Simulation summary

formula	case	method	remark	result
bcc Mo Σ5 (210)[001] symmetrical tilt grain boundary containing Zn	occupying Mo lattice sites, 1.13 solutes per nm²	PBEsol + Landauer transport	the same calculation in r2SCAN missed its lab check on pure metals' clean boundaries; may not be converged	solute-induced increase in specific grain boundary resistance -0.009 fΩ m²; specific resistance 0.899 fΩ m²; 1 − T̄ (T̄ = mean electron transmission probability) 53.0 %; Landauer conductance per unit cross-sectional area 0.5891 ×10¹⁵ S/m²
interstitial O at the asymmetric 22° grain boundary (10 -9 -1 7)/(5 -11 6 7) in hcp Ru	site ranked 40 of 136 from the most stable by a learned potential, 0.84 solute atoms per nm²	PBEsol + Landauer transport	the same calculation in r2SCAN missed its lab check on pure metals' clean boundaries	solute-induced increase in specific grain boundary resistance 0.023 fΩ m²; specific resistance 0.691 fΩ m²; mean probability of electron backscattering into the (10 -9 -1 7) grain for incidence from that grain 51.6 %; mean probability of electron backscattering into the (5 -11 6 7) grain for incidence from that grain 52.8 %; Landauer conductance per unit cross-sectional area 0.7556 ×10¹⁵ S/m²
F at the Σ11 (113)[1-10] symmetric tilt grain boundary in fcc Cu	substituting for Cu, 1.18 solute atoms per nm²	LAK + Landauer transport	the same calculation in r2SCAN missed its lab check on pure metals' clean boundaries; may not be converged	solute-induced increase in specific grain boundary resistance 0.107 fΩ m²; specific resistance 0.174 fΩ m²; 1 − T̄ (T̄ = mean electron transmission probability) 16.5 %; Landauer conductance per unit cross-sectional area 0.9450 ×10¹⁵ S/m²
Cu at the coherent twin boundary of a Σ3 (111)[1-10] symmetric tilt bicrystal of fcc Rh	occupying Rh lattice sites, 5.33 solutes per nm²	LAK + Landauer transport	the same calculation in r2SCAN missed its lab check on pure metals' clean boundaries; may not be converged	solute-induced increase in specific grain boundary resistance 0.247 fΩ m²; specific resistance 0.314 fΩ m²; 1 − T̄ (T̄ = mean electron transmission probability) 41.2 %; Landauer conductance per unit cross-sectional area 1.312 ×10¹⁵ S/m²